First-principles data

Mn2GeO4 (manganese orthogermanate) (space group Fddd, no. 70) by r2SCAN+U -> density 4.88 g/cm³, energy above competing phases 18 meV/atom [expt.: Mn2GeO4 (δ, Sr2PbO4 type, Pbam): density 5.676 g/cm³ (X-ray density, quenched from high pressure, X-ray diffraction)]
LiMgTiOsO6 (space group R3) by r2SCAN+U -> density 5.99 g/cm³, energy above competing phases 51 meV/atom
KSn2P2 (potassium tin phosphide) (space group P6_3/mmc, no. 194) by r²SCAN -> density 4.25 g/cm³, energy above competing phases 10 meV/atom, cohesive energy 3.14 eV/atom, states at Fermi level 0.29 per eV per atom
9R-barium manganite by r²SCAN -> density 6.19 g/cm³, cohesive energy 5.38 eV/atom [expt.: BaMnO3 (β, hexagonal, P63/mmc): density 6.07 g/cm³ (pycnometry)]